DFT results

1. MnCo2NiN (space group P4/mmm): DFT-r2SCAN interband ε2 at 0.5 eV 41, interband ε2 at 0.75 eV 41, interband ε2 at 1 eV 30, interband ε2 at 1.25 eV 23, interband ε2 at 1.5 eV 18, interband ε2 at 2 eV 22
2. NdCdCr2O8 (space group No. 119): r2SCAN+U shifted to the HSE06 gap real part of the refractive index at 589 nm with the electric field perpendicular to c 1.50, n (E ∥ c, λ = 589 nm) 2.74
3. double perovskite Sm2NiMnO6: r2SCAN+U number of 2p electrons per oxygen atom in filled states 5.0, occupied O 2p band center relative to the valence band maximum -2.66 eV
4. Rb3Tl3BaI8 (space group No. 166): r2SCAN+rVV10 rubidium electric field gradient (Vzz) -1.08 ×10²¹ V/m², EFG asymmetry (Rb) 0.17, magnitude of CQ(Rb) 3.48 MHz, highest pure quadrupole resonance frequency of rubidium 1.75 MHz, thallium electric field gradient (Vzz) -0.93 ×10²¹ V/m², EFG asymmetry (Tl) 0.82
5. NH4ZrSnF7 (space group No. 53): DFT-r2SCAN energy above the ground-state hull 0.0 meV per atom, cohesive energy per atom 4.49 eV per atom, density ρ 3.78 g/cm^3, formation enthalpy with spin-orbit coupling -2.396 eV per atom
6. Ca3ThPu2N6 (space group No. 12): DFT-r2SCAN saturation magnetization 0.49 T
7. GaPTeSe3 (space group No. 1): r2SCAN+rVV10 elastic shear modulus 14.8 GPa, modulus of elasticity in tension 36.8 GPa, ν 0.24, density ρ 4.67 g/cm^3, bulk modulus (K) 22.0 GPa, universal anisotropy factor AU 3.5
8. RbPbNbO4 (space group No. 11): DFT-r2SCAN energy above the ground-state hull 81 meV per atom, cohesive energy per atom 5.28 eV per atom, density ρ 4.82 g/cm^3, formation enthalpy with spin-orbit coupling -2.191 eV per atom
9. Sc5Ni2Pt (space group No. 140): DFT-r2SCAN 400–700 nm absorption cross section per volume of a sphere in water in the small-particle limit 17 μm²/μm³, 700–1350 nm absorption cross section per volume of a sphere in water in the small-particle limit 6.1 μm²/μm³
10. HgIn2NpI6 (space group R3): r2SCAN+U cell volume per atom 49 Å³ per atom
11. LiCd2GaO4 (space group No. 82): DFT-HSE06 calculated direct gap Eg^dir 2.54 eV, calculated energy gap including spin-orbit interaction 2.54 eV
12. FeNi2Pd8 (space group No. 12): DFT-r2SCAN heat of formation -0.1 eV per atom
13. RhGaGe (space group No. 216): DFT-r2SCAN density of states at the Fermi level 0.55 per eV per atom
14. CrS2 (space group Fd-3m): DFT-r2SCAN real part ε1 of the complex permittivity for 633 nm light 4.9, imaginary part of the dielectric function at 633 nm 4.6
15. C9H13N3OSSn (space group No. 4): r2SCAN+rVV10 number of 3p electrons per sulfur atom in filled states 3.7, occupied S 3p band center relative to the valence band maximum -3.65 eV
16. NiGeAs (space group No. 31): DFT-r2SCAN resistivity × MFP, worst axis 59.3 ×10⁻¹⁶ Ω m²
17. Sc4ZnGaAl2 (space group No. 166): DFT-r2SCAN bare Drude plasma energy 3.52 eV, smallest principal value of unscreened ħω_p 3.36 eV, lowest bulk plasmon energy 14.16 eV, negative of the ratio of the real to the imaginary part of the permittivity at 633 nm 0.03, solar energy absorption of an opaque layer 45 %, visible light transmittance of a 10 nm film 19 %
18. MnSbO4 (space group No. 60): r2SCAN+U shifted to the HSE06 gap long-wavelength refractive index 2.17, ion-clamped dielectric constant 4.73, index of refraction at 589 nm 2.35, optical birefringence (λ → ∞) 0.096, refractive-index anisotropy at 589 nm 0.114, direct absorption onset at α = 1 μm⁻¹ 2.48 eV
19. CrRuAs (space group No. 189): DFT-r2SCAN total magnetic moment per atom 0.0 μB/atom
20. Ag9AlS6 (space group No. 1): r2SCAN shifted to the HSE06 gap calculated absorption onset energy minus bandgap 0.09 eV, direct absorption onset at α = 10 μm⁻¹ 2.44 eV, direct optical absorption coefficient α at λ = 589 nm 7.4 per μm, limiting efficiency of a 0.5-micrometre-thick solar cell based on the direct absorption spectrum 28.5 %
21. YbPdTl (space group P-62m): DFT-r2SCAN PDOS(EF) of ytterbium 5d orbitals per eV per atom of Yb 0.45, PDOS(EF) of ytterbium 4f orbitals per eV per atom of Yb 0.99, PDOS(EF) of palladium 4d orbitals per eV per atom of Pd 0.19, PDOS(EF) of thallium 6s orbitals per eV per atom of Tl 0.037, PDOS(EF) of thallium 6p orbitals per eV per atom of Tl 0.67
22. ZnMn11O16 (space group No. 21): r2SCAN+U band-gap shift per unit pressure -16.4 meV/GPa, calculated change in band gap per unit volumetric strain 2.34 eV, d(log moment)/d(log volume) 0.19, bulk modulus (K) 143 GPa
23. Sc3Ti (space group P63/mmc): DFT-r2SCAN reflectance at 450 nm 56 %, reflectance at 550 nm 53 %, reflectance at 633 nm 56 %, reflectance at 650 nm 56 %
24. wurtz-stannite Li2CdGeS4: DFT-r2SCAN elastic shear modulus 18.0 GPa, modulus of elasticity in tension 47.3 GPa, ν 0.31, density ρ 3.18 g/cm^3, bulk modulus (K) 41.8 GPa, universal anisotropy factor AU 0.25